DFT results

Crystal  Symmetry  System  Theory  Remark  Result
MnCu2Al Heusler alloy  Fm-3m  Si substituting for Al, 25% Si  DFT-HSE06  -  total magnetic moment per cell 17.01 μB; maximum spin magnetic moment on a single atom 4.319 μB
ScZr2Ni2  P4/mbm  (100) facet, 3.6 Å thin film  MS0  -  electronic density of states near the Fermi level (within about 0.2 eV) 1.121 states/eV per atom
Y3CuZn2  P4/mmm  -  DFT-PBEsol  -  volume 21.2 A^3/atom
V6Au  -  film, in (10-10) orientation,, ~10 Å slab cut parallel to {541} of the cubic parent structure, with Mn occupying the outermost V sites  DFT-HSE06  -  calculated energy gap 0.00 eV
NaBiHf2O6  R3  neutral H_{i} center, vs. pure elements, 40 atoms/cell  BLYP  doubtful: it includes the strain energy of another functional's geometry  E_form 1.85 eV
HfTi4Mo3Si8  Pmm2  Ga_{Si} center (site 2 of 4), on 1 of 16 sublattice sites  DFT-HSE06  -  electronic density of states near the Fermi level (within about 0.4 eV) 0.374 states/eV per atom
Sc8ZrN6  R-3  neutral V_{Sc} center (6-fold site), 30-atom host supercell  DFT-r2SCAN  -  average outward displacement of the defect's nearest neighbors 0.161 Å; largest host-atom relaxation distance 0.166 Å
RuRhAl2  Fm-3m  -  OFR2  doubtful  electronic density of states near the Fermi level (within about 0.4 eV) 0.399 states/eV per atom
Mg15ReP8N24  P1  -  TM  -  maximum spin magnetic moment on a single atom 1.987 μB
Y3WHf3N8  R-3m  -  MACE-MPA-0 (machine-learned potential)  -  volume 13.2 A^3/atom
Cu4PbGeS4Se2  Cm  -  DFT-PBEsol  -  ΔHf -0.27 eV atom⁻¹
MoNiAl10  R-3  Pd substituting for Ni, 1 in 4  DFT-HSE06  -  electronic density of states near the Fermi level (within about 0.4 eV) 0.388 states/eV per atom